Relaxed structures from a DFT study of an O vacancy near the interface of amorphous SiO2 on monolayer MoS2

They can include metastable forms and reference structures, such as a clean host or a free molecule. Learned potentials proposed many of the starting structures, and made any amorphous part.

A periodic cell (H8Mo16O85S32Si41), relaxed in HSE06+D3(BJ):
182
Lattice="12.6898 0 0 0 10.9897 0 0 0 22.2049" pbc="T T T"
S 0.797 0.126 1.503
S 3.968 0.131 1.498
S 7.141 0.129 1.498
S 10.318 0.121 1.498
S 2.383 2.884 1.498
S 5.563 2.879 1.5
S 8.735 2.872 1.5
S 11.905 2.877 1.497
S 0.803 5.63 1.506
S 3.972 5.621 1.507
S 7.148 5.615 1.508
S 10.325 5.622 1.508
S 2.398 8.368 1.541
S 5.56 8.368 1.506
S 8.737 8.376 1.506
S 11.895 8.365 1.514
Mo 0.802 1.96 3.035
Mo 3.973 1.965 3.03
Mo 7.148 1.959 3.037
Mo 10.319 1.956 3.036
Mo 2.387 4.709 3.045
Mo 5.559 4.705 3.042
Mo 8.739 4.7 3.041
Mo 11.907 4.71 3.037
Mo 3.98 7.445 3.049
Mo 7.156 7.453 3.035
Mo 10.314 7.453 3.046
Mo 2.386 10.214 3.046
Mo 5.555 10.209 3.037
Mo 8.726 10.198 3.035
Mo 11.902 10.199 3.043
Mo 0.795 7.453 3.051
S 0.797 0.135 4.581
S 3.97 0.149 4.567
S 7.142 0.13 4.575
S 10.303 0.118 4.56
S 2.387 2.873 4.574
S 5.559 2.872 4.575
S 8.737 2.869 4.578
S 11.909 2.882 4.556
S 0.796 5.62 4.585
S 3.975 5.615 4.585
S 7.152 5.62 4.575
S 10.318 5.617 4.577
S 2.388 8.375 4.582
S 5.572 8.366 4.561
S 8.727 8.37 4.578
S 11.898 8.37 4.587
H 4.814 8.991 6.648
O 11.235 1.368 7.045
O 4.576 9.718 7.229
H 11.871 6.702 7.308
H 10.713 0.636 7.376
O 10.988 3.956 7.676
H 10.19 8.308 7.742
O 11.07 6.631 7.83
O 9.639 9.105 7.766
O 0.662 2.734 7.919
Si 11.722 2.557 8.013
O 7.132 9.791 8.004
Si 5.592 10.065 8.427
Si 10.851 5.241 8.66
O 5.313 0.609 8.843
Si 8.365 9.056 8.755
O 3.106 2.075 8.915
Si 1.545 2.272 9.21
O 8.005 7.542 9.185
O 9.359 5.306 9.26
O 5.487 3.12 9.492
O 6.666 5.344 9.539
Si 4.564 1.812 9.59
O 11.377 2.175 9.567
O 0.891 0.842 9.695
O 5.346 9.106 9.698
O 12.004 5.071 9.774
Si 8.06 6.087 9.843
O 8.651 9.866 10.121
Si 5.552 4.491 10.334
O 4.107 5.188 10.27
Si 12.114 0.991 10.395
O 1.292 3.375 10.388
O 11.134 10.696 10.395
O 1.661 5.963 10.454
Si 0.584 4.793 10.722
O 3.57 7.647 10.908
Si 4.492 8.93 11.035
Si 9.642 10.698 11.047
Si 3.122 6.136 11.108
O 9.116 1.249 11.15
O 4.408 1.585 11.185
O 3.496 10.179 11.257
O 8.136 6.047 11.461
O 12.432 1.373 11.933
O 5.832 4.341 11.932
O 10.581 5.971 12.002
Si 3.739 0.503 12.169
O 9.192 3.666 12.244
O 0.174 4.927 12.299
O 5.535 8.824 12.273
Si 8.635 2.156 12.404
Si 9.181 5.286 12.415
O 7.018 2.171 12.463
O 0.839 9.995 12.502
O 9.651 10.078 12.549
O 2.344 1.12 12.682
O 3.089 5.79 12.698
O 12.572 7.568 12.686
Si 0.827 0.599 12.842
Si 11.915 6.111 12.889
Si 6.098 3.311 13.141
O 4.714 0.044 13.377
Si 0.748 8.688 13.445
Si 5.765 9.807 13.541
O 7.263 10.374 13.604
O 9.09 1.336 13.738
O 2.214 8.054 13.742
Si 8.828 10.716 13.804
O 4.761 2.739 13.856
O 8.939 5.628 13.964
Si 2.761 6.563 14.081
O 0.338 0.815 14.351
O 6.94 3.971 14.371
O 11.469 6.039 14.445
O 4.138 6.684 14.936
O 5.487 8.979 14.884
O 0.105 9.208 14.851
O 1.606 5.806 14.951
Si 9.985 6.103 15.095
O 9.343 10.127 15.194
O 2.861 3.669 15.346
Si 4.207 2.825 15.383
Si 0.38 10.67 15.498
O 9.407 7.533 15.562
Si 4.805 7.86 15.817
O 3.868 1.386 16.023
Si 6.882 3.785 15.982
Si 1.744 4.595 16.027
O 1.852 10.689 16.142
O 5.317 3.549 16.321
O 10.047 5.091 16.349
Si 9.222 8.957 16.29
O 7.732 2.475 16.449
O 0.446 3.66 16.379
O 11.998 0.113 16.576
O 3.647 8.566 16.696
O 7.505 5.028 16.82
O 5.939 7.336 16.866
Si 2.75 0.733 16.987
O 7.792 9.139 17.062
O 10.44 9.074 17.311
O 9.96 1.449 17.401
O 2.254 5.195 17.444
Si 8.971 5.034 17.554
O 1.83 1.855 17.702
Si 11.445 0.986 17.813
Si 8.61 2.219 17.795
Si 0.441 2.738 17.761
Si 6.645 8.357 17.93
O 3.482 10.85 18.124
Si 3.78 9.261 18.151
O 9.069 3.661 18.397
O 9.297 6.277 18.503
O 5.372 9.18 18.551
H 7.138 0.77 18.676
O 12.61 8.622 18.725
Si 11.124 9.265 18.754
O 7.76 1.45 18.93
O 0.627 3.818 18.976
Si 1.735 5.033 18.983
O 11.301 10.876 19.031
O 2.67 8.548 19.085
O 7.427 7.818 19.236
O 1.122 6.434 19.465
Si 1.188 8.047 19.565
Si 8.93 7.346 19.663
O 10.077 8.501 19.752
H 3.33 3.818 19.975
O 2.95 4.696 19.995
O 8.88 6.674 21.122
O 0.93 8.577 21.06
H 8.106 6.171 21.379
H 1.626 8.474 21.717

A periodic cell (H16Mo32O171S64Si82, charge +2), relaxed in HSE06+D3(BJ):
365
Lattice="12.6898 10.9897 0 -12.6898 10.9897 0 0 0 22.2049" pbc="T T T"
S -0.899 2.859 1.507
S 2.273 2.863 1.508
S -5.655 5.593 1.514
S -2.473 5.598 1.524
S 0.689 5.608 1.516
S 3.858 5.598 1.512
S -0.909 8.347 1.528
S 5.447 8.349 1.511
S -7.243 8.351 1.506
S -4.065 8.353 1.513
S 2.274 8.353 1.543
S 8.625 8.358 1.512
S -12.01 11.1 1.508
S -8.834 11.105 1.505
S -5.66 11.1 1.51
S -2.485 11.092 1.516
S 0.681 11.097 1.525
S 3.853 11.098 1.515
S 7.028 11.098 1.511
S 10.203 11.094 1.51
S -7.24 13.845 1.511
S -4.067 13.84 1.516
S -0.901 13.843 1.52
S 2.267 13.844 1.517
S 5.446 13.838 1.511
S 8.621 13.84 1.511
S -5.654 16.581 1.516
S -2.475 16.583 1.525
S 0.681 16.587 1.522
S 3.85 16.584 1.505
S -0.904 19.338 1.515
S 2.266 19.348 1.529
Mo 0.689 1.942 3.042
Mo -4.065 4.679 3.05
Mo -0.895 4.689 3.05
Mo -5.653 7.432 3.039
Mo 3.864 7.424 3.049
Mo 7.044 7.431 3.038
Mo -10.42 10.194 3.046
Mo -7.25 10.187 3.042
Mo -4.079 10.177 3.048
Mo 5.442 10.186 3.049
Mo 8.613 10.179 3.048
Mo -8.831 12.933 3.042
Mo 3.859 12.93 3.049
Mo 7.033 12.928 3.05
Mo 10.206 12.927 3.047
Mo -7.246 15.673 3.049
Mo 5.442 15.671 3.042
Mo 3.858 18.418 3.039
Mo 2.274 4.688 3.053
Mo -2.491 7.43 3.058
Mo 0.681 7.432 3.061
Mo -0.904 10.179 3.061
Mo 2.272 10.191 3.063
Mo -5.657 12.928 3.051
Mo -2.487 12.924 3.056
Mo 0.686 12.928 3.057
Mo -4.066 15.669 3.053
Mo -0.899 15.676 3.059
Mo 2.269 15.674 3.055
Mo -2.489 18.422 3.051
Mo 0.68 18.421 3.054
Mo -0.901 21.172 3.05
S -0.892 2.863 4.566
S 2.274 2.852 4.585
S -5.658 5.599 4.578
S -2.487 5.594 4.59
S 0.685 5.6 4.597
S 3.862 5.598 4.59
S -7.243 8.344 4.562
S -4.083 8.346 4.587
S -0.906 8.346 4.598
S 2.277 8.349 4.591
S 5.459 8.337 4.561
S 8.614 8.347 4.585
S -12.004 11.104 4.585
S -8.834 11.109 4.579
S -5.665 11.096 4.586
S -2.502 11.086 4.58
S 0.683 11.101 4.601
S 3.861 11.109 4.589
S 7.029 11.098 4.588
S 10.194 11.091 4.575
S -7.246 13.843 4.587
S -4.071 13.839 4.594
S -0.899 13.848 4.581
S 2.275 13.843 4.592
S 5.446 13.846 4.586
S 8.623 13.839 4.59
S -5.654 16.591 4.582
S -2.49 16.591 4.591
S 0.685 16.593 4.598
S 3.862 16.591 4.581
S -0.904 19.34 4.589
S 2.275 19.345 4.579
H 4.92 8.835 6.716
H -7.787 8.929 6.77
O -1.375 1.353 7.069
O -1.611 12.37 7.137
H -0.812 6.663 7.215
H -0.815 17.644 7.249
O 4.643 9.543 7.305
O -8.059 9.603 7.399
H 10.834 11.588 7.413
H -1.839 11.497 7.458
O -1.626 3.949 7.679
H -2.444 8.266 7.702
O -2.984 9.071 7.738
O -1.705 14.932 7.734
H -2.443 19.253 7.731
O -1.581 6.619 7.788
O 9.713 9.073 7.753
O -1.593 17.606 7.809
O 0.74 2.749 7.923
O 0.628 13.665 7.93
Si -0.887 2.553 8.021
O -5.473 9.817 8.033
O 7.224 9.811 7.992
Si -1.002 13.521 8.075
Si 5.681 10.08 8.406
Si -6.999 10.105 8.498
Si -1.788 5.242 8.641
O 5.33 11.639 8.643
Si -4.243 9.038 8.743
Si -1.82 16.243 8.677
Si 8.457 9.089 8.76
O -7.318 11.66 8.788
O 3.109 13.079 8.84
O -9.493 13.173 8.903
Si 1.636 2.347 9.222
O -3.281 5.294 9.244
O -4.642 7.532 9.174
Si 1.564 13.279 9.202
O 8.072 7.607 9.281
O -3.308 16.331 9.288
O 5.483 14.1 9.422
O -5.978 5.331 9.479
Si 4.575 12.779 9.473
O -7.074 14.125 9.536
O -1.212 2.2 9.585
Si -8.049 12.849 9.574
O -6.024 16.437 9.588
O -1.27 13.181 9.659
O 1.025 0.922 9.772
O -0.661 5.124 9.79
Si -4.585 6.068 9.812
O 5.519 9.313 9.814
O 0.956 11.871 9.796
O -0.654 16.105 9.793
O -7.139 9.309 9.899
Si -4.594 17.121 9.89
O -3.9 9.81 10.119
O 8.79 9.956 10.082
Si 5.583 15.471 10.247
O 4.146 16.189 10.233
Si -0.457 1.05 10.441
O 1.356 3.462 10.384
O 4.104 5.067 10.363
O 1.694 6.046 10.434
O 11.301 10.718 10.424
O 1.355 14.425 10.353
Si -7.078 15.501 10.371
O 1.708 17.017 10.431
O -1.444 10.712 10.496
Si -0.506 12.027 10.497
Si 0.626 4.866 10.713
O 3.771 7.588 10.69
Si 0.642 15.834 10.7
O 3.673 18.688 10.724
Si 4.581 8.905 11.031
Si 9.798 10.721 11.042
Si 3.191 17.203 11.017
Si 3.17 6.166 11.064
Si -8.15 8.978 11.086
Si -2.96 10.657 11.069
O 4.426 12.441 11.052
O -3.536 12.177 11.192
O 9.322 12.275 11.183
O -8.255 12.573 11.16
O 3.476 10.049 11.331
O -9.197 10.18 11.335
O -4.524 6.008 11.436
O -4.488 17.012 11.507
O 5.889 15.284 11.835
O -0.195 1.469 11.989
O -0.188 12.439 12.038
O -6.726 15.363 11.958
O -2.045 16.928 12.039
O -2.086 5.992 12.072
Si 3.793 11.42 12.121
Si -8.92 11.529 12.181
O 0.237 4.995 12.302
O 5.553 8.714 12.32
O -3.44 14.597 12.258
O 0.282 15.964 12.3
O -3.437 3.676 12.365
Si -3.496 5.303 12.443
O -7.261 8.754 12.436
Si -4.018 13.097 12.43
O 7.128 13.1 12.352
Si 8.75 13.126 12.427
Si -3.444 16.221 12.431
O 9.782 10.067 12.533
O -5.635 13.124 12.491
O 0.791 21.069 12.536
O -2.975 10.013 12.569
O 0.748 10.051 12.622
O 3.198 16.966 12.642
O 3.08 5.985 12.679
O -10.297 12.141 12.748
O 2.43 12.063 12.711
O -0.078 18.58 12.762
O -0.169 7.591 12.919
Si 0.892 11.638 12.928
Si -11.829 11.664 12.911
Si -0.71 17.102 12.91
Si -0.755 6.087 12.969
Si 6.16 14.211 12.988
Si -6.532 14.3 13.142
O 4.835 11.009 13.299
O -7.896 11.104 13.372
Si 5.859 9.768 13.51
O 7.372 10.292 13.54
Si 0.745 19.763 13.469
Si 0.692 8.764 13.586
Si -6.926 9.833 13.597
O -5.387 10.29 13.593
O 4.791 13.594 13.611
O 2.27 19.225 13.712
O 2.198 8.219 13.837
Si -3.834 10.645 13.787
Si 8.925 10.652 13.788
O -3.573 12.253 13.774
O 9.135 12.275 13.769
O -7.933 13.814 13.793
O -3.794 5.725 13.982
O -3.669 16.51 13.995
Si 2.883 17.768 13.994
Si 2.775 6.718 14.077
O 6.914 14.858 14.28
O 0.407 0.861 14.444
O -5.689 14.871 14.418
O -1.222 5.837 14.512
O 0.503 11.901 14.479
O -1.129 16.945 14.473
O 2.812 14.649 14.834
O 4.172 6.778 14.9
O 5.588 9.039 14.914
O 1.741 16.998 14.924
O 4.201 17.831 14.932
O 0.126 20.24 14.9
O 1.626 5.982 14.976
O -7.182 9.144 15.034
O 0.033 9.331 14.991
Si -2.703 5.934 15.148
Si 4.116 13.721 15.06
Si -2.624 16.987 15.118
O -3.325 9.983 15.18
O 9.442 10.011 15.164
O 2.907 3.859 15.315
Si -8.518 13.889 15.301
Si -12.329 10.706 15.583
Si 0.331 10.791 15.625
O -3.206 18.412 15.581
O 3.61 12.353 15.746
Si 1.878 15.612 15.662
O -3.072 7.385 15.811
Si 4.88 7.904 15.8
O -8.988 12.44 15.812
Si -7.857 7.969 15.894
Si 6.73 14.611 15.868
Si -5.807 14.64 16.012
Si 1.854 4.804 16.064
O 5.129 14.445 16.093
O -2.794 4.839 16.324
Si -3.47 8.84 16.282
Si 9.336 8.86 16.284
O -10.898 10.684 16.329
O -7.386 14.474 16.315
O 0.612 14.77 16.302
O 7.473 13.249 16.353
O -2.559 15.97 16.369
O 0.565 3.912 16.514
O 1.68 10.698 16.492
O -5.054 13.259 16.475
O 11.93 11.118 16.622
O -0.812 11.368 16.628
O 3.74 8.631 16.695
O -5.356 4.833 16.755
O 5.994 7.309 16.829
O -9.014 8.603 16.834
O -6.747 7.358 16.923
Si -9.937 11.818 16.949
O -5.113 15.81 16.899
Si 2.795 11.736 16.983
O -4.814 9.033 17.14
O 7.921 9.057 17.077
O 9.659 12.124 17.325
O 2.594 15.648 17.262
O -2.115 19.901 17.31
O 2.466 5.424 17.435
O -2.215 9.276 17.356
Si -3.904 4.746 17.501
Si -3.62 15.795 17.573
O 1.876 1.954 17.694
Si -1.903 10.949 17.694
O -3.208 11.807 17.653
Si 8.324 12.929 17.709
Si 1.376 14.373 17.683
Si 11.155 11.831 17.83
O 1.995 12.936 17.788
Si 0.636 2.993 17.871
Si 6.746 8.282 17.902
Si -4.282 13.01 17.877
Si -6.024 8.332 18.009
O 3.745 10.967 18.009
O -8.972 11.062 18.003
Si 3.94 9.352 18.124
O -0.729 2.201 18.197
Si -8.808 9.471 18.191
O -3.863 3.365 18.316
O -3.44 14.336 18.268
O 1.524 17.779 18.41
O -3.605 5.962 18.49
O 5.52 9.19 18.525
O -7.224 9.271 18.6
H 6.818 11.495 18.608
O -3.334 16.959 18.628
O 0.015 8.273 18.662
O 7.431 12.197 18.825
Si 2.182 16.389 18.772
Si -1.603 20.152 18.819
Si -1.447 8.857 18.909
Si 2.172 5.15 19.019
H -5.986 12.009 18.96
O 1.083 15.168 19.047
O -0.037 19.752 18.997
O 1.031 3.986 19.088
O 2.761 8.778 19.072
O 11.059 10.773 19.067
O -5.274 12.636 19.087
O 7.473 7.618 19.17
O -9.981 9 19.211
O -1.378 10.478 19.163
O -5.278 7.718 19.297
Si 1.368 19.088 19.394
Si 1.39 8.079 19.595
H 3.945 3.929 19.654
O 1.625 6.5 19.7
Si -3.867 7.006 19.675
O -2.565 8.019 19.651
O 3.481 16.348 19.686
Si -3.754 18.114 19.687
O -2.605 19.271 19.742
O 3.512 4.764 19.824
H 3.442 16.556 20.624
O 1.361 18.427 20.86
O 0.897 8.765 20.956
O -3.897 6.379 21.133
O -3.873 17.54 21.175
H -4.678 17.109 21.469
H -4.698 6.063 21.56
H 1.638 18.897 21.659
H 1.446 8.72 21.751

A periodic cell (H16Mo32O171S64Si82, charge +1, net moment 1 μB), relaxed in HSE06+D3(BJ):
365
Lattice="12.6898 10.9897 0 -12.6898 10.9897 0 0 0 22.2049" pbc="T T T"
S -0.856 2.815 1.536
S 2.311 2.821 1.537
S -5.615 5.552 1.539
S -2.434 5.557 1.544
S 0.73 5.565 1.539
S 3.897 5.558 1.536
S -7.204 8.311 1.535
S -4.026 8.314 1.534
S -0.868 8.306 1.545
S 5.488 8.31 1.534
S 8.666 8.32 1.538
S -11.966 11.06 1.543
S -8.797 11.062 1.536
S -5.623 11.06 1.532
S -2.446 11.053 1.531
S 0.722 11.058 1.536
S 3.896 11.06 1.531
S 7.072 11.058 1.535
S 10.246 11.053 1.537
S -7.203 13.806 1.534
S -4.03 13.802 1.532
S -0.86 13.807 1.528
S 2.31 13.81 1.531
S 5.49 13.802 1.533
S 8.664 13.798 1.536
S -5.617 16.545 1.538
S 3.896 16.547 1.534
S -2.439 16.553 1.538
S 0.727 16.56 1.536
S -0.866 19.299 1.545
S 2.315 8.312 1.559
S 2.319 19.302 1.569
Mo 0.73 1.901 3.076
Mo -4.024 4.639 3.073
Mo -0.855 4.649 3.074
Mo 2.314 4.648 3.079
Mo -5.61 7.392 3.063
Mo -2.45 7.391 3.076
Mo 0.721 7.393 3.08
Mo 3.903 7.386 3.071
Mo 7.082 7.393 3.064
Mo -7.208 10.148 3.071
Mo -4.038 10.138 3.066
Mo -0.863 10.141 3.075
Mo 5.482 10.148 3.07
Mo 8.654 10.139 3.074
Mo -10.377 10.153 3.084
Mo 2.311 10.152 3.076
Mo -8.79 12.894 3.07
Mo -5.616 12.89 3.071
Mo -2.446 12.887 3.067
Mo 0.727 12.891 3.067
Mo 3.899 12.892 3.065
Mo 7.074 12.888 3.073
Mo 10.247 12.886 3.075
Mo -7.206 15.635 3.073
Mo -4.026 15.631 3.07
Mo -0.859 15.64 3.068
Mo 2.31 15.636 3.074
Mo 5.484 15.63 3.07
Mo -2.449 18.383 3.077
Mo 0.721 18.383 3.082
Mo 3.904 18.376 3.074
Mo -0.86 21.131 3.08
S -0.854 2.824 4.595
S 2.317 2.815 4.614
S -5.614 5.559 4.603
S -2.447 5.557 4.61
S 0.725 5.563 4.619
S 3.903 5.561 4.614
S -7.193 8.303 4.59
S -4.039 8.308 4.606
S -0.865 8.31 4.615
S 2.316 8.314 4.609
S 5.496 8.302 4.587
S 8.653 8.307 4.611
S 10.234 11.05 4.602
S -11.965 11.064 4.62
S -8.79 11.073 4.609
S -5.62 11.059 4.608
S -2.46 11.05 4.593
S 0.723 11.064 4.612
S 3.897 11.072 4.604
S 7.067 11.059 4.611
S -7.202 13.804 4.611
S -4.026 13.801 4.61
S -0.856 13.814 4.587
S 2.313 13.802 4.607
S 5.485 13.802 4.609
S 8.663 13.799 4.614
S -2.447 16.547 4.607
S 0.722 16.549 4.616
S 3.901 16.545 4.61
S -5.612 16.551 4.605
S -0.864 19.298 4.619
S 2.316 19.301 4.614
H 4.869 8.86 6.736
H -7.83 8.861 6.762
O -1.562 1.4 7.119
O -1.491 12.328 7.087
H -0.855 6.695 7.217
O -8.094 9.582 7.339
O 4.606 9.582 7.314
H -0.804 17.664 7.262
H -1.913 11.544 7.443
H 10.837 11.552 7.481
O -1.687 3.983 7.689
H -2.478 8.278 7.689
O -3.026 9.078 7.707
O -1.699 14.918 7.678
H -2.468 19.259 7.72
O -1.624 6.651 7.79
O 9.697 9.083 7.756
O -1.608 17.597 7.781
O 0.655 2.731 7.903
O 0.662 13.699 7.906
Si -0.976 2.577 8.043
O -5.509 9.824 7.987
O 7.189 9.793 7.977
Si -0.966 13.522 8.027
Si -7.041 10.099 8.439
Si 5.658 10.08 8.424
Si -1.832 16.223 8.633
Si -1.824 5.279 8.652
Si -4.282 9.056 8.715
Si 8.425 9.077 8.747
O 5.329 11.635 8.706
O -7.372 11.656 8.704
O -9.565 13.135 8.856
O 3.13 13.109 8.852
Si 1.57 2.334 9.191
O -4.679 7.558 9.172
O 8.059 7.581 9.238
Si 1.577 13.293 9.191
O -3.33 16.299 9.221
O -3.305 5.338 9.28
O -6.001 5.361 9.526
Si -8.107 12.83 9.509
Si 4.586 12.803 9.511
O -7.161 14.127 9.455
O 5.529 14.101 9.459
O -6.035 16.402 9.517
O -1.26 2.255 9.623
O -1.271 13.171 9.599
O 0.959 11.872 9.747
O 0.946 0.921 9.755
O -0.668 5.158 9.771
Si -4.614 6.109 9.845
O -7.18 9.302 9.835
O 5.502 9.275 9.811
O -0.681 16.078 9.757
Si -4.609 17.088 9.835
O -3.934 9.847 10.078
O 8.729 9.939 10.076
O 4.11 16.142 10.207
O 1.333 3.469 10.342
O 4.097 5.125 10.314
Si -7.112 15.493 10.304
Si 5.569 15.478 10.286
O 1.685 6.055 10.428
O -1.45 10.695 10.412
O 11.207 10.774 10.42
Si -0.51 12.012 10.435
O 1.331 14.416 10.351
O 1.675 17.004 10.372
Si -0.518 1.079 10.457
Si 0.615 4.875 10.691
O 3.716 7.634 10.741
Si 0.611 15.828 10.68
O 3.664 18.644 10.665
Si -8.175 8.943 11.029
Si 4.557 8.941 11.048
Si -2.954 10.661 11.02
Si 9.703 10.75 11.035
Si 3.154 17.17 10.982
Si 3.157 6.184 11.066
O -8.274 12.533 11.093
O 4.408 12.514 11.095
O -3.506 12.186 11.157
O 9.167 12.287 11.165
O -9.224 10.142 11.285
O 3.48 10.117 11.31
O -4.514 16.973 11.449
O -4.54 6.076 11.47
O -6.757 15.323 11.883
O 5.855 15.334 11.883
O -0.214 1.475 11.999
O -0.227 12.412 11.982
O -2.073 16.932 12.003
O -2.1 5.966 12.065
Si -8.93 11.49 12.126
Si 3.763 11.475 12.139
O -3.44 14.59 12.245
O -3.523 3.693 12.326
O 0.23 4.986 12.279
O 5.52 8.771 12.342
O 0.241 15.966 12.268
O -7.253 8.724 12.352
O -5.629 13.106 12.432
Si -4.01 13.087 12.4
O 7.02 13.138 12.435
Si 8.642 13.151 12.426
Si -3.463 16.217 12.399
Si -3.523 5.315 12.452
O -2.952 10.007 12.515
O 9.708 10.098 12.522
O 0.768 21.06 12.487
O 0.749 10.042 12.59
O 3.138 16.915 12.59
O 3.085 5.958 12.676
O -10.3 12.118 12.693
O 2.379 12.096 12.688
O -0.106 18.582 12.703
Si -0.761 6.08 12.947
O -0.186 7.587 12.879
Si -11.832 11.645 12.886
Si 0.852 11.636 12.895
Si -0.739 17.109 12.887
Si -6.547 14.269 13.073
Si 6.081 14.283 13.076
O -7.894 11.063 13.303
O 4.79 11.068 13.325
Si 0.753 19.74 13.411
Si -6.913 9.794 13.519
Si 5.806 9.822 13.542
O -5.378 10.27 13.491
Si 0.678 8.756 13.557
O 7.319 10.343 13.57
O 2.276 19.199 13.605
Si -3.831 10.618 13.732
O -3.578 12.228 13.738
O -7.943 13.766 13.721
O 4.699 13.75 13.736
O 2.176 8.191 13.812
Si 8.877 10.694 13.79
O 9.097 12.314 13.752
O -3.773 5.709 14.005
O -3.719 16.526 13.952
Si 2.831 17.717 13.953
Si 2.769 6.701 14.071
O -5.719 14.866 14.345
O 6.902 14.91 14.34
O 0.443 0.834 14.427
O 0.434 11.895 14.432
O -1.192 16.997 14.441
O -1.197 5.83 14.496
O 4.209 17.804 14.808
O 4.159 6.789 14.901
O -7.131 9.09 14.947
O 5.526 9.076 14.932
O 1.69 17.025 14.889
O 0.156 20.21 14.853
O 1.631 5.942 14.963
O 0.016 9.322 14.956
O -3.342 9.938 15.122
Si -2.685 17.028 15.079
O 2.87 3.778 15.228
Si -2.666 5.915 15.158
O 9.414 10.058 15.154
Si -8.531 13.837 15.228
Si 4.119 13.82 15.25
O 2.939 14.883 15.282
O -3.298 18.448 15.521
Si -12.289 10.662 15.553
Si 0.31 10.789 15.589
O -3.032 7.362 15.825
Si -7.843 7.913 15.788
Si 4.839 7.925 15.818
O -8.947 12.38 15.758
O 3.58 12.39 15.756
Si -5.842 14.635 15.939
Si 6.825 14.594 15.926
Si 1.866 4.74 16.024
Si 1.944 15.898 16.021
O -7.421 14.465 16.238
O -2.71 4.817 16.332
Si -3.469 8.821 16.253
Si 9.27 8.888 16.251
O -10.859 10.644 16.295
O 7.659 13.255 16.329
O 5.274 14.325 16.27
O -2.624 16.015 16.334
O 1.66 10.709 16.44
O -5.083 13.255 16.392
O 0.585 3.858 16.517
O 0.659 15.036 16.526
O 11.973 11.072 16.593
O -0.851 11.357 16.573
O -8.985 8.587 16.708
O 3.681 8.632 16.703
O -5.251 4.812 16.821
O -6.732 7.29 16.81
O 5.959 7.344 16.845
O -5.174 15.807 16.837
Si -9.881 11.761 16.911
O 7.858 9.102 17.033
Si 2.714 11.807 16.983
O -4.823 8.992 17.093
O -2.238 9.292 17.336
O -2.179 19.897 17.263
O 2.531 5.342 17.379
O 9.748 12.025 17.433
O 2.587 16.56 17.361
Si -3.789 4.702 17.537
Si -3.687 15.801 17.525
O -3.248 11.806 17.602
O 1.961 1.919 17.66
Si -1.925 10.975 17.662
Si 8.431 12.883 17.714
O 1.912 12.989 17.723
Si -4.328 13.006 17.804
Si 0.709 2.933 17.869
Si -6.029 8.237 17.926
Si 6.704 8.349 17.904
Si 11.263 11.735 17.865
Si 0.753 14.128 17.896
O -8.923 10.988 17.956
O 3.67 11.001 18.001
Si -8.799 9.381 18.107
Si 3.882 9.396 18.114
O -0.628 2.112 18.231
O -3.505 14.337 18.208
O -3.734 3.311 18.335
O -3.455 5.893 18.549
O -7.223 9.157 18.541
O 5.455 9.216 18.529
O -3.44 16.94 18.609
O -0.02 8.293 18.659
H 6.54 12.102 18.665
O 7.493 12.067 18.735
O -0.011 19.481 18.697
Si -1.537 20.031 18.733
H -6.046 11.989 18.845
Si -1.479 8.887 18.887
Si 2.217 5.134 18.968
O -5.346 12.626 18.994
Si 2.293 16.351 18.953
O 1.114 3.937 19.076
O 2.715 8.809 19.078
O -9.966 8.883 19.089
O -1.407 10.509 19.135
O 11.242 10.64 19.067
O 1.261 15.096 19.098
O -5.271 7.59 19.192
O 7.472 7.707 19.164
H 4.082 4.056 19.58
O 1.607 6.484 19.59
O -2.597 8.061 19.644
Si 1.362 8.065 19.569
O 1.569 17.619 19.618
Si 1.318 19.211 19.594
Si -3.843 6.981 19.657
O 3.723 16.068 19.651
Si -3.774 18.128 19.659
O -2.55 19.2 19.695
O 3.562 4.827 19.801
H 3.762 16.062 20.608
O 0.873 8.663 20.976
O 0.946 19.816 21.034
O -3.906 6.43 21.149
O -3.904 17.57 21.158
H -4.712 17.136 21.435
H -4.707 6.067 21.535
H 1.457 8.632 21.743
H 1.579 19.728 21.754
